DFT results

At the r2SCAN ΔSCF on r2SCAN+rVV10 geometries level, a C atom (in C3H9Si; bonded to 3 H and Si; one of 3 alike) of the adsorbed product of the step O-H* + SiMe3(NMe2) → O-SiMe3* + HNMe2 on (101)-oriented α-cristobalite SiO2 with surface concentrations of 2.4 × 10¹⁴ OSi(CH3)3/cm² and 2.4 × 10¹⁴ OH/cm² (at a coverage of 0.61/nm²) (remark: not checked against measurements; one of several forms of this termination; the product may have lower forms) shows a core-level C 1s binding-energy shift (relative to C bonded to 3 H and Si in gaseous SiMe3(NMe2)) of -0.88 eV, an initial-state part of the C 1s shift (relative to C bonded to 3 H and Si in gaseous SiMe3(NMe2)) of -0.11 eV and a final-state (screening) part of the C 1s shift (relative to C bonded to 3 H and Si in gaseous SiMe3(NMe2)) of -0.77 eV.